Calculated properties

## TiCoSi4 in R-3m
optPBE-vdW results
density of electronic states g(E) within roughly 0.4 eV on either side of the Fermi level: 0.344 states/eV per atom

## Mg3CdCu6Si2 in P3m1
PBEsol results
ΔE_f: -0.2 eV/atom

## CoGa2Al6 in Immm, (100) surface, 8.2 Å film
r2SCAN results
surface energy σ: 1.3 J/m^2

## Ta4AlC3 MAX phase, gold at the tantalum position (6-fold site), 3.12% Au substitution
r2SCAN+SOC results
density of electronic states g(E) within roughly 0.4 eV on either side of the Fermi level: 0.278 states/eV per atom